Calculated properties

WC predicts that InLaS$_{2}$ (R$\bar{3}$m, No. 166) has an elastic modulus C$_{13}$ of 35.80 GPa, an elastic modulus C$_{33}$ of 71.97 GPa, an elastic modulus C$_{44}$ of 27.16 GPa, a ν$_{VRH}$ of 0.290, an isotropic aggregate V$_{P}$ of 4.048 km s⁻¹ and a transverse elastic wave velocity in the polycrystal of 2.200 km s⁻¹.
PBEsol gives C$_{4}$Ge$_{3}$Ti (R3m, No. 160) an elastic modulus C$_{13}$ of 77.34 GPa, an elastic modulus C$_{33}$ of 376.3 GPa, an elastic modulus C$_{44}$ of 61.07 GPa, a ν$_{VRH}$ of 0.268, an isotropic aggregate V$_{P}$ of 7.593 km s⁻¹ and a transverse elastic wave velocity in the polycrystal of 4.273 km s⁻¹.
HSE06 predicts that AsI$_{6}$Li$_{2}$Tl (R$\bar{3}$, No. 148) has an elastic modulus C$_{13}$ of 5.64 GPa, an elastic modulus C$_{33}$ of 14.19 GPa, an elastic modulus C$_{44}$ of 5.13 GPa, a ν$_{VRH}$ of 0.252, an isotropic aggregate V$_{P}$ of 2.111 km s⁻¹ and a transverse elastic wave velocity in the polycrystal of 1.216 km s⁻¹.
PBEsol gives Al$_{3}$GeMn$_{4}$ (P4/mmm, No. 123) an elastic modulus C$_{13}$ of 151.7 GPa, an elastic modulus C$_{33}$ of 186.3 GPa, an elastic modulus C$_{44}$ of 121.0 GPa, a highest spin moment of any atom of 1.876 Bohr magnetons, a ν$_{VRH}$ of 0.323 and an isotropic aggregate V$_{P}$ of 6.462 km s⁻¹.
HSE12 gives GaPt$_{2}$Sc (P4/mmm, No. 123) an elastic modulus C$_{13}$ of 99.97 GPa, an elastic modulus C$_{33}$ of 354.8 GPa, an elastic modulus C$_{44}$ of 57.17 GPa, a ν$_{VRH}$ of 0.341, an isotropic aggregate V$_{P}$ of 4.399 km s⁻¹ and a transverse elastic wave velocity in the polycrystal of 2.160 km s⁻¹.
PBEsol gives ordered Cs$_{1.5}$K$_{0.5}$Te (P$\bar{4}$m2, No. 115) an elastic modulus C$_{13}$ of 8.22 GPa, an elastic modulus C$_{33}$ of 18.91 GPa, an elastic modulus C$_{44}$ of 3.77 GPa, a ν$_{VRH}$ of 0.336, an isotropic aggregate V$_{P}$ of 2.233 km s⁻¹ and a transverse elastic wave velocity in the polycrystal of 1.109 km s⁻¹.
HSE06 predicts that AsLa$_{2}$Te (R$\bar{3}$m, No. 166) has an elastic modulus C$_{13}$ of 49.05 GPa, an elastic modulus C$_{33}$ of 92.76 GPa, an elastic modulus C$_{44}$ of 52.44 GPa, a ν$_{VRH}$ of 0.264, an isotropic aggregate V$_{P}$ of 4.206 km s⁻¹ and a transverse elastic wave velocity in the polycrystal of 2.383 km s⁻¹.
PBEsol gives Hf$_{2}$O$_{5}$Sc$_{2}$Se$_{2}$ (I4/mmm, No. 139) an elastic modulus C$_{13}$ of 102.0 GPa, an elastic modulus C$_{33}$ of 228.4 GPa, an elastic modulus C$_{44}$ of 32.54 GPa, a ν$_{VRH}$ of 0.332, an isotropic aggregate V$_{P}$ of 5.559 km s⁻¹ and a transverse elastic wave velocity in the polycrystal of 2.791 km s⁻¹.